1. oxygen vacancy with 2 incorporated hydrogen atoms near the interface of amorphous Al₂O₃ on amorphous InGaZn₄O₇, z = 0.2 Å into amorphous InGaZn₄O₇, with z = 0 at interface 2: hybrid DFT (HSE06) (remark: one site in one model; includes a wider rearrangement of the stack; not checked against measurements) interstitial-H binding energy (positive if bound) relative to 2 separate H_i 6.9 Å into amorphous InGaZn₄O₇, Fermi energy at the a-InGaZn₄O₇ CBM -0.13 eV